First-principles data

At the r2SCAN+rVV10 level, Sr2SnS3 (Immm) shows an E above hull of 53 meV atom⁻¹, a cohesive energy of 4.55 eV atom⁻¹, a mass density of 4.09 g/cm^3 and an energy of formation including the spin-orbit interaction of -1.780 eV atom⁻¹.